DFT results

otherwise bare Si0.25Ge0.75(001)-2×1, reaction Cl* + H* → HCl(g) (recombinative desorption) at neighbouring atoms of two dimers in one row (Si-Cl and Si-H), 2.51 nm² surface cell by rev-vdW-DF2//r2SCAN+rVV10 (remark: r2SCAN+rVV10 missed its lab check on barriers; one random arrangement of the alloy; the saddle may be that of another motion) -> activation energy 2.16 eV, reverse reaction barrier relative to the adsorbed product state 0.04 eV, overall barrier height, largest energy difference between any state and a later, higher one, counting desorption 2.41 eV
the aqueous cleavage of the Si-Cl bond of SiCl3-Cl by F⁻, 3 further explicit waters, etchant at 1 mol/L, associative path by LC-ωPBE-D3(BJ)/SMD//B3LYP-D4 (remark: this method missed its lab check) -> ΔG(separated reactants → reactant complex) at 25 °C 38.7 kJ/mol, G_rel of the intermediate (adduct, 25 °C, separated reactants as reference) -24.2 kJ/mol, ΔG_TS2 relative to the free reactants (Si-Cl breaking, T = 25 °C) -6.8 kJ/mol, Gibbs free energy change from the separated reactants to the product complex at 25 °C -55.1 kJ/mol
interstitial Cl in amorphous In-Zn oxide (In:Zn = 1:3), at a site where it rests at charge -1 as a chloride ion, with Cl bonded to Zn at 2.40 Å, Zn at 2.40 Å, Zn at 2.41 Å, Zn at 2.61 Å, Fermi level at the conduction band minimum, against ½Cl2 by DD-PBE0 (remark: a learned potential made the glass; not checked against measurements; one site in one model) -> formation energy at charge -1 -0.51 eV
4H hexagonal silver, r2SCAN lattice parameters and atomic positions by DFT-HSE06 -> G/A (ballistic) across (0001) 0.849 ×10¹⁵ S/m², G/A (ballistic) across (10-10) 0.853 ×10¹⁵ S/m², G/A (ballistic) across (11-20) 0.908 ×10¹⁵ S/m², G/A (ballistic) across (10-11) 0.856 ×10¹⁵ S/m²
aqueous conversion of [Pb(C3H4N2)(H2O)3]²⁺ (distorted seesaw, singlet, ligand bound by 1 ring N, protonated at ring N) to [Pb(C3H4N2)(H2O)2]²⁺ (trigonal pyramidal, singlet, ligand bound by 1 ring N, protonated at ring N), balanced by liquid water; ligand, in any protonation state: imidazole by LC-ωPBE-D3(BJ)/SMD//B3LYP-D4 with no outer waters (remark: not checked against measurements) -> Gibbs energy change under standard-state conditions at 25 °C 1.3 kJ/mol
an isolated pair of neutral Al and Re atoms, lowest electronic state found, spin-unrestricted by scalar-relativistic r2SCAN -> net unpaired electron count at an internuclear distance of 0.25 Å 0.00, net unpaired electron count at an internuclear distance of 0.3 Å 0.00, net unpaired electron count at an internuclear distance of 0.35 Å 0.00, net unpaired electron count at an internuclear distance of 0.4 Å 0.00, net unpaired electron count at an internuclear distance of 0.45 Å 0.00, net unpaired electron count at an internuclear distance of 0.5 Å 0.00
Bi(NMe2)3 adsorbed on hydroxylated α-Al2O3(0001), with 15.3 bridging OH per nm², associative (non-dissociative) adsorption at 0.73 nm⁻² by r2SCAN+rVV10 (remark: not checked against measurements) -> Ead (negative values indicate attraction to the surface) -1.21 eV
SiCl3OC(CH3)(CHC(CH3)(O))(ads) → SiCl2OC(CH3)(CHC(CH3)(O))(ads) + Cl(ads) on NiSi(111) (Ni/Si-terminated) by r2SCAN+rVV10//rev-vdW-DF2 (remark: the same calculation in rev-vdW-DF2 missed its lab check; the saddle is mainly another motion than the bond's breaking) -> transition-state energy referenced to the vapour-phase reactant -1.46 eV
wurtzite AlN with 33.3% Y on the cation sublattice, zero pressure, one Al32Y16N48 SQS by r2SCAN+rVV10 (remark: this method missed its lab check) -> kt² 13.7 %
reaction RuCp2* → Ru(cyclo[CCHCHCHCH])(Cp)* + H* on Ru(0001) precovered with 1.3 (Cp) per nm², surface cell area 1.59 nm² by harmonic transition-state theory on r2SCAN+rVV10//rev-vdW-DF2 (remark: the same calculation in rev-vdW-DF2 missed its lab check on clean surfaces' barriers; may be too fast, as any rise to the separated fragments isn't counted) -> log10 kf(200 °C) in s⁻¹ 13.0, log10 kf(300 °C) in s⁻¹ 13.1, log10 kf(400 °C) in s⁻¹ 13.1
Yb-doped monoclinic HfO2 (P21/c) with Yb on 12.5% of cation sites and charge-compensating vacancies on 3.12% of O sites, zero pressure, one Hf28Yb4O62 SQS by DFT (LDA) (remark: not checked against measurements) -> tr(ε∞)/3 4.82
perovskite-type SrCeO3, Pnma, stress-free, axes apc ≤ bpc ≤ cpc by r2SCAN+rVV10 -> lattice parameter a 4.285 Å, unit-cell edge length b 4.296 Å, unit-cell dimension c 4.296 Å, cell volume divided by the number of formula units 79.06 Å3
noncrystalline Si3N4 having NH2 at 4.3 per nm² and NH at 4.3 per nm², plus the surface species produced by Mo(cht)(CO)3 → Mo(cht)(CO)2* + CO, reaction Mo(cht)(CO)2* + H2 → MoH(CO)2(cht·H)*, 1.16 nm² supercell by optB88-vdW//r2SCAN+rVV10 (remark: not checked against measurements; its edge-sharing tetrahedra may be unusually reactive; one patch of a glass that a learned potential made; the slab has a lower form) -> reaction energy from the separated reactants to the adsorbed products 0.46 eV
tetragonal P42/nmc ZrO2 containing 12.5 substitutional Ge atoms per 100 cation sites (dopants successively filling adjacent cation sheets normal to the polar phase's [100] direction), variable-cell relaxation to zero stress, Zr28Ge4O64 supercell by HSE06 on r2SCAN+rVV10 geometries (remark: not checked against measurements) -> calculated band gap Eg (counting any defect levels) 5.5 eV
Si•(Si₂Ge) dangling bond near the SiO2/Si0.75Ge0.25(110) interface with the Si0.75Ge0.25 held to the Si in-plane lattice, 0.8 Å into the Si0.75Ge0.25 from interface 2, total charge 0, reaction: Si• + H2 → Si-H + H by DFT-r2SCAN (remark: one path at one site in one model; the released atom ends up bonded, not free; the same calculation in HSE06 missed its lab check) -> Ea,fwd 0.96 eV, barrier height for the reverse reaction 0.31 eV, energy change of the reaction (products minus reactants) 0.64 eV
WSi2 (I4/mmm), Al on Si's site, rich limits set by the pure elements or spontaneous vacancies, ignoring other compounds by optB86b-vdW on r2SCAN geometries (remark: not checked against measurements; may not be converged with the cell's size) -> heat of solution of bulk aluminum at the W-rich limit -0.54 eV, heat of solution of bulk aluminum at the Si-rich limit -0.08 eV
dissociation of SiCl3(NiPr2) into SiCl2(NiPr2) and Cl in the gas phase by r2SCAN-D4//ωB97X-D3(BJ) (remark: not checked against measurements) -> bond dissociation energy at 0 K 4.61 eV
electron-impact ion-pair formation of Sr⁺ and I⁻ from gas-phase SrI by B2GP-PLYP-D3(BJ)//ωB97X-D3(BJ) (remark: not checked against measurements; the neutral has a lower form) -> thermochemical threshold at 0 K 5.80 eV
wurtzite AlN with 4.17% Mg on the cation sublattice and 4.17% O on the anion sublattice, 0 GPa, one Al46Mg2N46O2 quasirandom supercell, spatially uniform +P to −P switching through P6_3/mmc by r2SCAN+rVV10 (remark: not checked against measurements) -> ferroelectric switching barrier 200.7 meV per formula unit, energy difference between the reversed and initial states at fixed dopant positions -0.1 meV per formula unit
cubic AuGeLi2 (F-43m), r2SCAN lattice parameters and atomic positions by r2SCAN + Boltzmann transport with a constant relaxation time (remark: this method missed its lab check on Hall coefficients for a constant mean free path) -> weak-field ordinary Hall coefficient at 295 K 1.90 ×10⁻¹⁰ m³/C
the gas-phase ion-pair formation e⁻ + Ru(allyl)Cl(CO)2 → Ru(allyl)Cl(CO)⁻ + CO⁺ + e⁻ by PBE0-D3(BJ)//ωB97X-D3(BJ) (remark: not checked against measurements) -> thermochemical threshold at 0 K 13.56 eV
layered hexagonal phase of GaN with a scandium cation fraction of 41.7%, constrained to stay flat, zero pressure, one Ga28Sc20N48 SQS by r2SCAN+rVV10 -> effective number of nearest neighbors of Ga 4.2, average bond distance of Ga to its bonded neighbors 2.014 Å, effective number of nearest neighbors of Sc 4.7, average bond distance of Sc to its bonded neighbors 2.129 Å, effective number of nearest neighbors of N 4.4, average bond distance of N to its bonded neighbors 2.060 Å
W–Ir pair (neutral atoms, isolated), lowest electronic state found, relative to the separated-atom limit by scalar-relativistic r2SCAN (remark: not checked against measurements; lacks spin-orbit coupling, which matters here) -> energy relative to the separated atoms at R = 1.1 Å 171.3 eV, energy relative to the separated atoms at R = 1.2 Å 102.6 eV, energy relative to the separated atoms at R = 1.3 Å 60.29 eV, energy relative to the separated atoms at R = 1.4 Å 34.03 eV, energy relative to the separated atoms at R = 1.5 Å 17.81 eV, energy relative to the separated atoms at R = 1.6 Å 7.875 eV
C–N bond scission in CN* to give C* and N* on Rh(111) at a precoverage of 4.0 C/nm², surface cell area 1.01 nm² by harmonic transition-state theory on optB88-vdW//rev-vdW-DF2 (remark: the same calculation in rev-vdW-DF2 missed its lab check on clean surfaces' barriers) -> log10 of the reverse rate constant in s⁻¹ at 300 °C, per site at unit coverages -0.3
short-circuited SrRuO3/BaTiO3/SrRuO3 (001) capacitor with a tetragonal P4mm film and RuO2-terminated electrodes, 13 cation layers, BaO-terminated, cubic perovskite SrRuO3 strained to match the film, abrupt interfaces, single domain by PBEsol on r2SCAN+rVV10 geometries (remark: the same calculation in HSE06 missed its lab check; sensitive to spin; a band edge may be pinned at the Fermi level) -> n-type SBH (polarization away from the interface) 0.69 eV, electron SBH at the interface on the head side of the polarization vector 0.19 eV, p-type Schottky barrier with polarisation pointing away from the interface 1.11 eV, hole barrier height for polarization directed toward the interface 1.60 eV
*SiCl3I → *SiCl3 + *I on TaSi2(10-12) (Si-terminated) by rev-vdW-DF2 -> transition-state Si–I bond length for the bond being broken 2.75 Å, abs(ν_imag) at the TS, rigid slab 66 cm-1, net Bader charge on the adsorbate in the activated complex -0.31 e, zero-point energy correction to the forward activation energy -0.03 eV
cubic ceria (Fm-3m), fluorite lattice, pulled along [111], free to deform laterally and in shear by DFT-r2SCAN -> small-strain Young's modulus 150 GPa
amorphous phase of In-Ga-Zn-O with 1:2:1 cation stoichiometry, Ga atom (bonded to 5 O; 3.88 Å from the defect) at interstitial H (charge +1; as a hydroxyl; nearest metals Zn at 2.3 Å, Ga at 2.5 Å, In at 2.7 Å, Zn at 2.8 Å and Ga at 3.0 Å) by HSE06 on r2SCAN geometries (remark: such values missed their lab check; a learned potential made the glass; includes a lasting rearrangement of the glass) -> ⁷¹Ga QCC (C_Q) 11.0 MHz
the aqueous cleavage of the Si-N bond of Si(NHSiH3)2(NH2)-NH2 (a cluster model of silicon nitride) by HF with H3O⁺, 3 further explicit waters, etchant at 1 mol/L, its parts already together, associative path by r2SCAN-D4/SMD//B3LYP-D4 (remark: this method missed its lab check; the change with temperature is unreliable; rough, as its top isn't a saddle; ωB97M-V's Si-N barriers are far below those from measured etch rates) -> log10 of the reaction rate per bond in 1/s from the Eyring equation at 80 °C with the preassociated etchant complex at 1 M 6.8
Si(110) with adsorbed H covering the rest of the surface, band of the umbrella of GeH3 bonded to Si (one mode per cell) at the reacting site after the step GeH4(g) → GeH3* + H* (at two bonded surface atoms (bare Si and bare Si)), cell area 1.3 nm² by DFT-PBEsol (remark: not checked against measurements; the product may have lower forms; rough, from few k-points) -> in-plane IR intensity per cell (x + y) 150 km/mol
amorphous phase of In-Ga-Zn-O with 5:1:6 cation stoichiometry, Zn atom (bonded to 4 O; 3.67 Å from the defect) at interstitial H (charge -1; as H on metal; nearest metals In at 1.9 Å, In at 2.0 Å, In at 2.2 Å, Zn at 2.9 Å and In at 3.5 Å) by HSE06 on r2SCAN geometries (remark: such values missed their lab check; a learned potential made the glass; usually not the lowest form at this charge; includes a lasting rearrangement of the glass) -> ⁶⁷Zn quadrupolar coupling constant C_Q 15.3 MHz
methylated amorphous SiO2 with 2.8 Si-CH3/nm² and 1.4 OH/nm² (model of SiOCH), reaction MeSO3H → O3SMe* + H* (by O-H scission, opening one of the surface's Si-O bonds; MeSO3H = methanesulfonic acid), 1.45 nm² supercell by r2SCAN+rVV10 (remark: one patch of a glass that a learned potential made; the slab may have a lower form) -> Bader charge of the reacting Si atom at the transition state 3.34 e, Bader charge of the reacting H atom at the transition state 0.64 e